C16 F8 I2 [P2$_1$/c], at a pressure of 4 GPa / DD-r²SCANH / calculated band gap: 3.50 eV
COSe [R3m], at 4 GPa / HISS / calculated band gap: 4.81 eV